DFT results

DD-PBE0 on HSE06 geometries run on hexagonal La2O3, fluorine–hafnium complex (F_O–Hf_La), charge -1, spin 1/2, on the O site with 6 La at a mean 2.73 Å, about C1 symmetry, nucleus: La with 7 O at 2.32 to 2.79 Å, 6.68 Å from the atom with the most spin (remark: the cell is far too small for this state; the isotropic part lacks core polarization) finished: isotropic HFCC for lanthanum-139 = 21.4 MHz, anisotropic ¹³⁹La hyperfine coupling constant b (A∥ = a + 2b) = -0.33 MHz